Simulation summary

Crystal  Theory  Remark  Result
Ag2SiO3(010) covered by PtSi(101)  r²SCAN+rVV10  -  shortest distance across 1.68 Å; interface dipole -0.29 eV
Si(100)–TiGe2 interface  DFT (r2SCAN)  -  interface energy 1.01 J/m²
Ge(100)–Pt2Ga3 interface  r²SCAN with HSE06 band edges  this method failed its lab check  electron barrier 0.74 eV; hole barrier -0.09 eV
I-42d CdSnAs2(110) on I-42d CdSnP2(110)  r²SCAN+rVV10 with HSE06 band edges  not checked against measurements  valence offset (film less substrate) 0.45 eV; conduction offset (film less substrate) -0.56 eV